formula	symmetry	system	theory	remark	A_iso(⁸⁹Y) [MHz]	⁸⁹Y dipolar hyperfine coupling constant T (A∥ = A_iso + 2T) [MHz]
cubic Y2O3	Ia-3	Zn on Y's site, charge 0, spin 1/2, on the Y site with 6 O at a mean 2.28 Å, about C1 symmetry, nucleus: Y with 6 O at 2.22 to 2.33 Å, 2.33 Å from the atom with the most spin	PBEsol on HSE06 geometries	a lower, rearranged state exists; the isotropic part lacks core polarization	4.95	-0.13
hafnium silicate (HfSiO4)	I41/amd, No. 141	N_O–Y_Hf pair, charge 0, spin 1, about Cs symmetry, nucleus: Y with 7 O at 2.19 to 2.38 Å and 1 N at 2.68 Å, part of the defect, 2.68 Å from the atom with the most spin	HSE06	the isotropic part lacks core polarization	0.57	-1.22